With TASK, we obtain for oxygen vacancy with incorporated nitrogen near the interface of amorphous SiO2 on amorphous InGaZnO4, model 2 (2.3 Å into the a-InGaZnO4 from interface 1) (remark: one site in one model; one charge is only metastable; the glass itself may hold the carrier; includes a wider rearrangement of the stack; an unsure charge correction; the same calculation in HSE06 missed its lab check) a Fermi level above the amorphous InGaZnO4 VBM at which charge states +3 and +2 have equal formation energy of -0.21 eV.